Simulation summary

* Ga2O3-SnO2-In2O3 glass (molar ratio 44.4:49.6:6): r2SCAN with HSE06's shift (remark: a learned potential made the glass) refractive index at 633 nm 2.003
* N13Si87 glass (ρ = 2.433 g/cm³): r2SCAN with HSE06's shift (remark: a learned potential made the glass; this method failed a lab check: refractive index) refractive index at 633 nm 4.109
* SnO2-In2O3 glass (molar ratio 72.6:27.4): r2SCAN with HSE06's shift (remark: a learned potential made the glass) refractive index at 633 nm 2.088
* amorphous Zn61Hf24Mg15 oxide: r2SCAN with HSE06's shift (remark: a learned potential made the glass) refractive index at 633 nm 1.974